According to HSE03, Fe substituting for Nb (12-fold site) in Nb3B2 in P4/mbm (1 in 18) has a mean density of states in a window of roughly ±0.4 eV centred on EF of 0.273 states/eV per atom, a near-EF spin polarization of 2.78 %, a net magnetic moment of the simulation cell (spin only) of 2.804 Bohr magnetons and a maximum local spin moment of 3.115 Bohr magnetons.

According to GGA-PBEsol, NaCl-type gallium(II) telluride has a mean density of states in a window of roughly ±0.4 eV centred on EF of 0.399 states/eV per atom.

According to r²SCAN+rVV10, the neutral magnesium vacancy (VMg) (site 3 of 3) in tetragonal SrMg5Y4 in #123 (supercell of 40 atoms) has a mean density of states in a window of roughly ±0.4 eV centred on EF of 0.982 states/eV per atom.

According to GGA-PBEsol, trigonal Zr2TiRe8Al in #156 has a mean density of states in a window of roughly ±0.4 eV centred on EF of 0.792 states/eV per atom and a formation energy referenced to the P3m1 phases of Ti3Re8Al and Zr3Re8Al of -0.863 meV/atom.

According to HSE06 hybrid DFT, orthorhombic Sr4Zn3Ga in #25 has a mean density of states in a window of roughly ±0.4 eV centred on EF of 0.663 states/eV per atom.

At the GGA-PBEsol level, Sr2Pt2SbAs3 in Amm2 shows a mean density of states in a window of roughly ±0.4 eV centred on EF of 0.334 states/eV per atom.

At the r²SCAN+D3(BJ) level, a neutral Ga vacancy (site 1 of 2) in Zn2Ga3Al6 in R-3m (44-atom cell) shows a mean density of states in a window of roughly ±0.4 eV centred on EF of 0.330 states/eV per atom.

According to BLYP, tantalum-site zirconium (ZrTa) in orthorhombic Ta2Au in #69 (dopant: Zr, 12.5%) has a mean density of states in a window of roughly ±0.4 eV centred on EF of 0.747 states/eV per atom.

At the GGA-PBEsol level, the neutral strontium vacancy (VSr) in tetragonal SrRuP in #129 (supercell of 24 atoms) shows a mean density of states in a window of roughly ±0.4 eV centred on EF of 0.557 states/eV per atom.

According to SOGGA, a neutral rhodium-on-aluminum antisite (RhAl) in rhombohedral Ca2Rh3Al in #166 (supercell of 24 atoms) has a mean density of states in a window of roughly ±0.4 eV centred on EF of 0.748 states/eV per atom.

At the DFT-LDA level, the neutral antimony vacancy (VSb) (7-fold site) in hexagonal La3ZrSb5 in #193 (supercell of 36 atoms) shows a mean density of states in a window of roughly ±0.4 eV centred on EF of 0.349 states/eV per atom.

At the mBEEF level, barium-site lanthanum (LaBa) in tetragonal Ba3Mg4Zn4 in #121 (1 out of 9) shows a mean density of states in a window of roughly ±0.4 eV centred on EF of 0.789 states/eV per atom.

According to r²SCAN+rVV10, orthorhombic Hf3Zr2ScCoBi2 in #40 has a mean density of states in a window of roughly ±0.4 eV centred on EF of 0.803 states/eV per atom and a formation energy referenced to the Amm2 phases of Hf4Zr2CoBi2 and Zr2Sc4CoBi2 of 22.47 meV/atom.

At the GGA-PBEsol level, indium-site palladium (PdIn) in cubic Ba2InReO6 in #225 (1 out of 4) shows a mean density of states in a window of roughly ±0.4 eV centred on EF of 0.350 states/eV per atom, a near-EF spin polarization of 37.85 %, a net magnetic moment of the simulation cell (spin only) of 4.982 Bohr magnetons and a maximum local spin moment of 1.058 Bohr magnetons.

According to DFT-LDA, the neutral nickel vacancy (VNi) in cubic Ni2CuSb in #225 (supercell of 32 atoms) has a mean density of states in a window of roughly ±0.4 eV centred on EF of 0.533 states/eV per atom.

According to optPBE-vdW, trigonal Ta4Nb2C3 in #157 has a mean density of states in a window of roughly ±0.4 eV centred on EF of 0.330 states/eV per atom.

According to WC, tetragonal Ba8LaYO10 in #75 has a mean density of states in a window of roughly ±0.4 eV centred on EF of 0.203 states/eV per atom.

According to HSE06 hybrid DFT, trigonal Y2RhGa6 in #147 has a mean density of states in a window of roughly ±0.4 eV centred on EF of 0.450 states/eV per atom.

According to r2SCAN meta-GGA, tetragonal ScZrN2 in #123 has a mean density of states in a window of roughly ±0.4 eV centred on EF of 0.218 states/eV per atom.

According to r²SCAN+SOC, cubic YPdZn4 in #216 has a mean density of states in a window of roughly ±0.4 eV centred on EF of 0.516 states/eV per atom.

At the r2SCAN meta-GGA level, the neutral iridium vacancy (VIr) (site 1 of 2) in orthorhombic Mg2Ir3Zn3 in #38 (supercell of 24 atoms) shows a mean density of states in a window of roughly ±0.4 eV centred on EF of 0.415 states/eV per atom.

At the r2SCAN meta-GGA level, a substitutional aluminum atom (AlSn) in α-elemental tin (dopant: Al, 6.25%) shows a mean density of states in a window of roughly ±0.4 eV centred on EF of 0.186 states/eV per atom.

According to r2SCAN meta-GGA, palladium-site indium (InPd) (site 2 of 4) in tetragonal WPd9Zn2 in #123 (1 out of 36) has a mean density of states in a window of roughly ±0.4 eV centred on EF of 0.524 states/eV per atom.

According to vdW-DF-cx, the neutral titanium vacancy (VTi) (next to 2 Ge, 3 Si and 10 Ti) in orthorhombic Ti10Ge3Si3 in #38 (supercell of 32 atoms) has a mean density of states in a window of roughly ±0.4 eV centred on EF of 0.727 states/eV per atom.

According to mBEEF, tantalum-site vanadium in tetragonal TaPd5Al in #123 (1 out of 4) has a mean density of states in a window of roughly ±0.4 eV centred on EF of 0.176 states/eV per atom, a near-EF spin polarization of 25.97 %, a net magnetic moment of the simulation cell (spin only) of 1.966 Bohr magnetons and a maximum local spin moment of 2.008 Bohr magnetons.

At the HSE06 hybrid DFT level, Pt3Cu4 in R3 shows a mean density of states in a window of roughly ±0.4 eV centred on EF of 0.426 states/eV per atom.

According to mBEEF, the neutral barium vacancy (VBa) in tetragonal BaRh2B2 in #139 (supercell of 25 atoms) has a mean density of states in a window of roughly ±0.4 eV centred on EF of 0.282 states/eV per atom.

At the GFN1-xTB (tight binding) level, monoclinic TiSe2S in #11 shows a mean density of states in a window of roughly ±0.4 eV centred on EF of 0.419 states/eV per atom.

According to GGA-PBEsol, bismuth-site arsenic (AsBi) in rhombohedral BiNiF6 in #148 (1 out of 4) has a mean density of states in a window of roughly ±0.4 eV centred on EF of 0.367 states/eV per atom, a near-EF spin polarization of -10.83 % and a maximum local spin moment of 1.301 Bohr magnetons.

According to AM05, Li substituting for Ni in delta-Al3Ni2 in P-3m1 (1 in 12) has a mean density of states in a window of roughly ±0.4 eV centred on EF of 0.288 states/eV per atom.

At the BEEF-vdW level, gallium-site cadmium (CdGa) in rhombohedral Ba2Au6ZnGa in #166 (1 out of 4) shows a mean density of states in a window of roughly ±0.4 eV centred on EF of 0.399 states/eV per atom.

According to HSE06 hybrid DFT, monoclinic Nb2VCr21 in #12 has a mean density of states in a window of roughly ±0.4 eV centred on EF of 0.413 states/eV per atom and a formation energy referenced to the P4/mmm phases of VCr7 and NbCr7 of 3.197 meV/atom.